First-principles data

Cu2HfSe3 in P21/m, sheet, 1 layer; rVV10; EA: 4.5 eV
CaTiF₆ (calcium titanium fluoride), (001)-cut slab, about 8 Å thick, with H for the outermost F; HSE06 hybrid DFT; EA: 3.4 eV
CaMgS₂ (calcium magnesium sulfide) in Cmcm, #63, (001) surface plane, 10.9 Å film; DFT (PBEsol); EA: 2.1 eV
ScCuO2, (11-20) film, about 10 Å thick; DFT (PBEsol); EA: 2.0 eV
In4N3As in P3m1, (11-20) surface, 5.5 Å film; r2SCAN+D3(BJ)-ATM; EA: 4.7 eV
As₂Se₃, atomically thin sheet; DFT (PBEsol); EA: 4.6 eV
V₂MgO₂F₈ in C2/m, #12, atomically thin sheet, 1 layer; r2SCAN+D3(BJ); EA: 6.4 eV
Hf₄PtS₁₀ (hafnium platinum sulfide) in C2/m, #12, atomically thin sheet, 1 layer; r2SCAN+D3(BJ); EA: 5.0 eV
BiSb₃Se₄Te₂ in Cm, #8, atomically thin sheet, 3 layers; r2SCAN+D3(BJ) (remark: doubtful); EA: 4.6 eV
CsPb₂Cl₅ (cesium lead chloride) in Immm, #71, (100) surface plane, 8.7 Å film; HLE16; EA: 3.6 eV
Eu2PI in R-3m, (11-20) surface, 4.3 Å film; HSE06 hybrid DFT; EA: 1.9 eV
Al5PSb4 in R3m, (11-20) surface, 6.4 Å film; N12; EA: 4.7 eV
Mg2CdS2Se in Cmc21, (010) surface, 7.1 Å film; HISS; EA: 3.3 eV
HgGeSb₂ in I4̄2d, #122, (110) surface plane, 11.2 Å film; r2SCAN meta-GGA; EA: 4.4 eV
TlCdSb (thallium cadmium antimonide), (010)-cut slab, about 10 Å thick, with In for the outermost Tl; vdW-DF-C09; EA: 3.9 eV
Pb₃S₂I₂, (110)-cut slab, about 12 Å thick (on the ordered crystal's own axes), with Ge for the outermost Pb; HSEsol; EA: 3.8 eV
GaAlSe₃ (gallium aluminum selenide) in C2/m, #12, atomically thin sheet, 1 layer; rev-vdW-DF2; EA: 4.6 eV
CsAgBr₂ (cesium silver bromide) in P4/nmm, #129, (100) surface plane, 10.4 Å film; PBEsol+D3(BJ); EA: 3.3 eV
NiAs-type MgSe in P63/mmc, (10-10) surface, 10.0 Å film; MS2; EA: 3.6 eV
Hf₂VSnSe₈ (hafnium vanadium tin selenide) in P2/m, #10, atomically thin sheet, 2 layers; r2SCAN+D3(BJ) (remark: not the ground state); EA: 5.8 eV
NiV2O6 in C2/c, (001) surface, 10.6 Å film; r2SCAN meta-GGA; EA: 6.2 eV
LiCdI₃ (lithium cadmium iodide) in C2/m, #12, atomically thin sheet, 2 layers; DFT-LDA; EA: 3.9 eV
LiTlCl₄ (lithium thallium chloride) in C2/m, #12, atomically thin sheet, 3 layers; HSE06+D3; EA: 5.4 eV
Zn₄MgSe₄Te in Cm, #8, (010) surface plane, 8.2 Å film; DFT (PBEsol); EA: 3.7 eV
KLi₂F₃ (potassium lithium fluoride) in I4/mmm, #139, (100) surface plane, 9.4 Å film; HSE06 hybrid DFT; EA: 0.8 eV
SnBe₂GeP₄ in I4̄, #82, (100) surface plane, 5.3 Å film; DFT-LDA (remark: doubtful: the cells may differ in a second way, such as a distortion that only some of them made, so their differences needn't come from the stated change); EA: 4.6 eV
Mg2GeO4 in Pbam, (010) surface, 13.5 Å film; DFT-LDA; EA: 3.3 eV
ordered Si₀.₅Ge₀.₅ in C2/m, #12, (001) surface plane, 20.1 Å film, hydrogen-capped; HSE06@PBE (remark: doubtful: the cell's symmetry or starting geometry may have kept it from a lower structure); EA: 3.5 eV
CuIrS₂ (copper iridium sulfide) in R3̄m, #166, (112̄0) surface plane, 10.7 Å film; HSE06 hybrid DFT; EA: 4.6 eV
Ga₃In₂As₄Sb in I4̄m2, #119, (100) surface plane, 8.4 Å film; DFT (PBEsol); EA: 4.0 eV
NaLiZnSe2 in C2/m, (110) surface, 7.6 Å film; r2SCAN+D3(BJ)-ATM; EA: 2.7 eV
Pb₂Ti₃O₈ (lead titanium oxide) in C2/m, #12, (110) surface plane, 16.0 Å film; optPBE-vdW; EA: 3.3 eV